formula & system & method & remark & core-level Co 2p3/2 binding energy (from the Fermi level, calibrated to one measured line) [eV] \\
\hline
bare Co(0001) surface & surface Co atom (bonded to 9 Co, and to B and Cl of the adsorbate; 0.1 Å above the adsorbate-free surface's top heavy atom; one of 3 alike) beside intact adsorbed BCl3, coverage = 1.19/nm2 & RPBE ΔSCF on r²SCAN+rVV10 geometries & its lab check passed, but had no case like this; its calibration, in a metal, may not carry over; at best metastable, as a reacted form is lower; about the mean of a spin-split line & 778.19 \\